Computed values

Within HSE06 hybrid DFT, the (001) SrCu2S2 surface (Pnma) (SrS termination above Cu, from the bulk band edges) is found to have an electron affinity χ of 1.6 eV.